ZrSn2S3Se3 (P3m1) / HSE06+D3(BJ) / B_0: 42 GPa
LaIrAl5 (P4/mmm, tetragonal) / PET-OMAD-S (machine-learned potential) / B_0: 96 GPa
Tl2Ga2AlN5 (R3m, rhombohedral) / PET-OMAD-S (machine-learned potential) / B_0: 144 GPa
BaCuAgO2 (C2/c) / MACE-MPA-0 (machine-learned potential) / B_0: 51 GPa
AgNaSn2Cl6 (R3, rhombohedral) / PET-MAD-S 1.6 (machine-learned potential) / B_0: 10 GPa
FrCsAgAlCl6 (F-43m, cubic) / PBEsol+SOC / B_0: 33 GPa
MnZnSn (P4/nmm, tetragonal) / DFT-HSE06 (remark: not the ground state) / B_0: 59 GPa
InAsO3 (R3m, rhombohedral) / DFT-PBEsol / B_0: 82 GPa